Computed values

At the r²SCAN level, rocksalt LaAs [No. 225] shows a bulk modulus B of 70 GPa. As measured, it has a bulk modulus of 92 GPa. According to r²SCAN, ScHfW3C5 [Pmma] has a bulk modulus B of 314 GPa.